We ran ωB97M(2)//PBE0-D3(BJ) on the gas-phase reaction TaCl(NMe2)4 → Ta(NMe2)4 + Cl and found that its bond dissociation enthalpy at 298 K is 426.2 kJ/mol.
We ran HISS on the nitrogen-on-oxygen substitutional defect in amorphous indium-gallium-zinc oxide (In:Ga:Zn molar ratio of 2:1:1) (at an O site originally bonded to Zn at 1.91 Å, Zn at 1.95 Å, In at 2.18 Å, In at 2.28 Å) (remark: a learned potential made the glass; not checked against measurements, and a related check on crystals missed; one site in one model) and found that its transition level below conduction band (+1/-1) is 1.18 eV and its transition level above valence band (+1/-1) is 2.20 eV.